First-principles data

1. GdKSiTe4 (space group P21): r²SCAN+rVV10 K 3p electron count per atom (filled states) 6.0, barycentre of the filled part of the K 3p band referenced to the valence band edge E_v -13.97 eV, Gd 5d electron count per atom (filled states) 1.8, Gd 4f electron count per atom (filled states) 7.1, barycentre of the filled part of the Gd 4f band referenced to the valence band edge E_v -5.24 eV, Si 3p electron count per atom (filled states) 2.5